ZrIrPt$_{2}$ (P4/mmm), hafnium at the zirconium position, 1 out of 8 by r²SCAN → electronic DOS in a window of about ±0.4 eV centered on the Fermi energy 0.516 states/eV per atom
La$_{4}$CuZn (P4/mmm), neutral lanthanum antisite on the zinc site, supercell of 24 atoms by r2SCAN+SOC → electronic DOS in a window of about ±0.4 eV centered on the Fermi energy 1.270 states/eV per atom
TiRhPdCu (Pmmm) by optPBE-vdW → electronic DOS in a window of about ±0.4 eV centered on the Fermi energy 0.442 states/eV per atom
Y$_{2}$Ir$_{3}$GaSi$_{4}$ (P$\bar{4}$m2), cadmium at the gallium position, 1 out of 4 by r2SCAN-L → electronic DOS in a window of about ±0.4 eV centered on the Fermi energy 0.459 states/eV per atom
ScCu$_{8}$Sn$_{3}$ (P3m1) by HSE → electronic DOS in a window of about ±0.4 eV centered on the Fermi energy 0.284 states/eV per atom
Ti$_{3}$Fe$_{8}$Pt (P3m1), neutral titanium antisite on the iron site (site 2 of 4), supercell of 36 atoms by GGA-PBEsol → electronic DOS in a window of about ±0.4 eV centered on the Fermi energy 1.173 states/eV per atom, near-E$_{F}$ spin polarization -11.31 %, net magnetic moment of the simulation cell (spin only) 21.85 Bohr magnetons, highest spin magnetic moment among all atomic sites 1.351 Bohr magnetons
Y$_{6}$BiSe$_{5}$ (C2/m) by DFT-LDA → electronic DOS in a window of about ±0.4 eV centered on the Fermi energy 0.468 states/eV per atom
Ti$_{12}$InSn$_{3}$ (Pmmm), neutral tin vacancy (site 1 of 2), supercell of 32 atoms by HSE → electronic DOS in a window of about ±0.4 eV centered on the Fermi energy 1.148 states/eV per atom
BaAg$_{6}$In$_{6}$ (C2/m), neutral barium antisite on the indium site (site 1 of 3), supercell of 26 atoms by GGA-PBEsol → electronic DOS in a window of about ±0.4 eV centered on the Fermi energy 0.362 states/eV per atom
Cd$_{2}$Pt$_{2}$SiGe (Pmc2$_{1}$) by DFT-LDA → electronic DOS in a window of about ±0.4 eV centered on the Fermi energy 0.335 states/eV per atom
Ru$_{2}$CuAl$_{3}$ (P4/nmm) by r²SCAN → electronic DOS in a window of about ±0.4 eV centered on the Fermi energy 0.313 states/eV per atom
La$_{6}$ZrO$_{12}$ (R$\bar{3}$), neutral oxygen vacancy (next to 1 Zr), supercell of 38 atoms by HSE → electronic DOS in a window of about ±0.4 eV centered on the Fermi energy 0.731 states/eV per atom
Nb$_{2}$Mo$_{2}$AlC$_{3}$ (P6$_{3}$/mmc) by DFT-LDA → electronic DOS in a window of about ±0.4 eV centered on the Fermi energy 0.473 states/eV per atom
HfTiP (P31m), neutral titanium vacancy, supercell of 27 atoms by r²SCAN → electronic DOS in a window of about ±0.4 eV centered on the Fermi energy 0.520 states/eV per atom
Pt$_{3}$Cu (Cmmm), neutral platinum vacancy (next to 4 Cu and 8 Pt), supercell of 32 atoms by r2SCAN+D3(BJ)-ATM → electronic DOS in a window of about ±0.4 eV centered on the Fermi energy 0.907 states/eV per atom
Ca$_{3}$Au$_{2}$Zn$_{2}$Sb$_{4}$ (P$\bar{3}$m1), neutral calcium vacancy (12-fold site), supercell of 44 atoms by HSE03 → electronic DOS in a window of about ±0.4 eV centered on the Fermi energy 0.130 states/eV per atom